First-principles data

1. indium gallium zinc oxide (P2/m), Si–F complex (Si_Ga–F_i), cation-ordered cell, M = 2 μB at charge +2, M = 1 μB at charge +1: DD-r2SCAN (remark: the same atoms are lower as another defect; the pair isn't bound at some charges; such values missed their lab check) vertical photoluminescence energy for electron capture at charge +2 1.88 eV, E_opt (vertical), hole photoionization to the valence band from charge +2 2.21 eV
2. zinc-blende GaP (F-43m), vacancy of P, net spin 1 μB at charge 0 and 0 μB at charge -1: HSE06 (remark: one charge is never the lowest (negative U); such energies were too low in their lab check) vertical photoluminescence energy for electron capture at charge 0 0.68 eV, Franck-Condon photoionization energy for electron release from charge -1 1.72 eV, vertical luminescence energy for valence-band hole capture, initial defect charge -1 0.54 eV, E_opt (vertical), hole photoionization to the valence band from charge 0 1.58 eV
3. rutile titanium(IV) oxide, Pt-on-Ti substitution (PtTi), net spin moment: 1 μB for charge -1, 0 μB for charge -2: DD-r2SCAN (remark: the spin is unsure; depends on the cell's size; the host also self-traps holes; such values missed their lab check) vertical luminescence energy for valence-band hole capture, initial defect charge -2 2.71 eV
4. ZB indium monophosphide, Cr-on-In substitution (CrIn), net spin moment: 3 μB for charge 0, 4 μB for charge -1: DD-r2SCAN (remark: such values missed their lab check) vertical photoluminescence energy for electron capture at charge 0 0.36 eV, Franck-Condon photoionization energy for electron release from charge -1 0.73 eV, vertical luminescence energy for valence-band hole capture, initial defect charge -1 0.75 eV, E_opt (vertical), hole photoionization to the valence band from charge 0 1.12 eV
5. h-BN (P63/mmc), B on N's site, net spin 0 μB at charge 0 and 1 μB at charge -1: DD-r2SCAN (remark: such values missed their lab check) vertical photoluminescence energy for electron capture at charge 0 2.42 eV, Franck-Condon photoionization energy for electron release from charge -1 3.22 eV, vertical luminescence energy for valence-band hole capture, initial defect charge -1 3.52 eV, E_opt (vertical), hole photoionization to the valence band from charge 0 4.32 eV
6. bixbyite diindium trioxide, Ga–vacancy complex (GaIn–VIn), on In bonded to 6 O at 2.19 Å on average and In bonded to 6 O at 2.19 Å on average, magnetization 3 μB per cell at charge +2 and 2 μB per cell at charge +1: r2SCAN (remark: the same atoms are lower as another defect; such energies were too low in their lab check) vertical photoluminescence energy for electron capture at charge +2 1.25 eV
7. ordered Hf0.5Zr0.5O2 (Pc), N interstitial (N_i), net spin moment: 1 μB for charge -2, 0 μB for charge -3: HISS (remark: one charge is never the lowest (negative U); the same atoms are lower as another defect; such values missed their lab check) vertical photoluminescence energy for electron capture at charge -2 1.32 eV, Franck-Condon photoionization energy for electron release from charge -3 4.71 eV
8. hexagonal La2O3 (P-3m1), C on La's site, net spin 1 μB at charge 0 and 0 μB at charge -1, in a metastable form at charge 0: HSE06 (remark: it has rearranged away from the named sites; one charge is never the lowest (negative U); the host also self-traps holes; such energies were too low in their lab check) vertical luminescence energy for valence-band hole capture, initial defect charge -1 0.75 eV, E_opt (vertical), hole photoionization to the valence band from charge 0 4.57 eV
9. Si2N2O (Cmc21), Ni on Si's site, net spin 3 μB at charge -1 and 2 μB at charge -2: HSE06 (remark: such energies were too low in their lab check) vertical photoluminescence energy for electron capture at charge -1 2.36 eV, Franck-Condon photoionization energy for electron release from charge -2 4.10 eV, vertical luminescence energy for valence-band hole capture, initial defect charge -2 2.49 eV, E_opt (vertical), hole photoionization to the valence band from charge -1 4.24 eV
10. 4H-carborundum (P63mc), Ge–vacancy complex (GeSi–VSi), Si(h)–Si(h) pair, M = 2 μB (q = 0), M = 3 μB (q = -1), metastable at q = 0: HSE06 (remark: the same atoms are lower as another defect; may be a broken-symmetry spin state; the pair isn't bound at some charges; such energies were too low in their lab check) vertical photoluminescence energy for electron capture at charge 0 1.64 eV, Franck-Condon photoionization energy for electron release from charge -1 2.11 eV, vertical luminescence energy for valence-band hole capture, initial defect charge -1 1.03 eV, E_opt (vertical), hole photoionization to the valence band from charge 0 1.50 eV
11. β-Si3N4 (P63/m), C on Si's site next to Ti on Si's site, net spin 1 μB at charge +1 and 0 μB at charge 0, in a metastable form at charge 0: r2SCAN (remark: such energies were too low in their lab check) vertical photoluminescence energy for electron capture at charge +1 3.54 eV, E_opt (vertical), hole photoionization to the valence band from charge +1 1.45 eV
12. wurtzite aluminium nitride (P63mc), Mo-on-Al substitution (MoAl), net spin moment: 1 μB for charge +2, 2 μB for charge +1: HISS (remark: such values missed their lab check) vertical photoluminescence energy for electron capture at charge +2 3.90 eV, Franck-Condon photoionization energy for electron release from charge +1 5.61 eV, vertical luminescence energy for valence-band hole capture, initial defect charge +1 1.01 eV, E_opt (vertical), hole photoionization to the valence band from charge +2 2.72 eV
13. baddeleyite-type hafnium(IV) oxide, Ti–vacancy complex (TiHf–VO), O site with 4 Hf ligands, mean bond length 2.20 Å, net spin moment 1 μB when the charge is -1 and 2 μB when it is -2: DD-r2SCAN (remark: the host also self-traps holes; such values missed their lab check) vertical luminescence energy for valence-band hole capture, initial defect charge -2 4.71 eV, E_opt (vertical), hole photoionization to the valence band from charge -1 6.40 eV
14. β-Ga2O3 (C2/m), Hf on Ga's site next to a vacancy of O, on the Ga site with 6 O neighbours at a mean 2.00 Å and the O site with 4 Ga neighbours at a mean 2.01 Å, net spin 1 μB at charge +2 and 0 μB at charge +1, in a metastable form at charge +2 and +1: DD-r2SCAN (remark: one charge is never the lowest (negative U); the pair isn't bound at some charges; such values missed their lab check) vertical photoluminescence energy for electron capture at charge +2 1.16 eV, Franck-Condon photoionization energy for electron release from charge +1 3.76 eV
15. cubic yttrium sesquioxide, Ni-on-Y substitution (NiY), 6-coordinate Y site, mean Y–O bond length 2.28 Å, spin-only moments 2 μB (charge -1) and 1 μB (charge -2), charge -2 in a higher-lying local minimum: HSE06 (remark: the host also self-traps holes; such energies were too low in their lab check) vertical luminescence energy for valence-band hole capture, initial defect charge -2 2.90 eV
16. diamond cubic elemental silicon (Fd-3m), Sn–F complex (Sn_Si–F_i), spin-polarized, total moment 1 μB at charge state 0 and 0 μB at charge state -1, not the lowest-energy structure but a metastable one at charge state 0: HSE06 (remark: one charge is never the lowest (negative U); such energies were too low in their lab check) vertical photoluminescence energy for electron capture at charge 0 0.68 eV, Franck-Condon photoionization energy for electron release from charge -1 1.03 eV, vertical luminescence energy for valence-band hole capture, initial defect charge -1 0.11 eV, E_opt (vertical), hole photoionization to the valence band from charge 0 0.46 eV
17. wurtzite gallium mononitride (P63mc), Fe–F complex (Fe_Ga–F_i), spin-polarized, total moment 3 μB at charge state +1 and 4 μB at charge state 0, not the lowest-energy structure but a metastable one at charge state +1: HISS (remark: the same atoms are lower as another defect; the pair isn't bound at some charges; such values missed their lab check) vertical photoluminescence energy for electron capture at charge +1 3.08 eV, E_opt (vertical), hole photoionization to the valence band from charge +1 0.97 eV
18. monoclinic zirconium(IV) oxide (P21/c), Cu-on-Zr substitution (CuZr), net spin moment: 0 μB for charge -1, 1 μB for charge -2: HISS (remark: the spin is unsure; the host also self-traps holes; such values missed their lab check) vertical luminescence energy for valence-band hole capture, initial defect charge -2 0.41 eV, E_opt (vertical), hole photoionization to the valence band from charge -1 2.99 eV
19. tetragonal germanium(IV) oxide, Co-on-Ge substitution (CoGe), spin-polarized, total moment 2 μB at charge state -1 and 3 μB at charge state -2, not the lowest-energy structure but a metastable one at charge state -1: HISS (remark: a lower electronic state was found; such values missed their lab check) vertical photoluminescence energy for electron capture at charge -1 0.69 eV, Franck-Condon photoionization energy for electron release from charge -2 3.16 eV, vertical luminescence energy for valence-band hole capture, initial defect charge -2 1.88 eV, E_opt (vertical), hole photoionization to the valence band from charge -1 4.35 eV
20. cubic scandium sesquioxide, N-on-O substitution (NO), net spin moment: 1 μB for charge +2, 0 μB for charge +1: r2SCAN (remark: such energies were too low in their lab check) vertical photoluminescence energy for electron capture at charge +2 2.13 eV, E_opt (vertical), hole photoionization to the valence band from charge +2 2.31 eV